Simulation summary

Compound, Case, Functional, Remark, Result
am-Al2O3 with a surface OH concentration of 7.2 per nm², "surface O atom (bonded to 3 Al; 3.0 Å below the adsorbate-free surface's top heavy atom) beside reacted HI (split into I (with no bond to the surface) and H (on O)), adsorbate coverage of 0.90 per nm²", PBEsol ΔSCF on r2SCAN+rVV10 geometries, "its lab check passed, but had no case like this; one small patch, and a learned potential made the glass; the surface is metastable, as it has a lower form; other products may be lower", oxygen 1s ionisation energy referred to the adsorbate-free surface's vacuum level after calibration against a single measured line 535.73 eV; EB(O 1s) − EB(substrate O 1s) -0.31 eV
(101) surface of α-cristobalite SiO2 with a single-silanol density of 4.9 nm⁻², "N atom (in C12H31AlN3; bonded to H, 2 C and Al; donating an H bond to O) of reacted Al(NEt2)3 (turned into C12H31AlN3 (with H from the slab, on O)), adsorbate coverage of 0.61 per nm²", r2SCAN on r2SCAN+rVV10 geometries, other products may be lower, N Bader charge (ground state) -1.30 e; Bader charge of N with the core hole (hole charge included) -1.27 e; Bader electron gain ΔN of the adsorbate in response to core ionization (overestimates the transferred charge) 0.08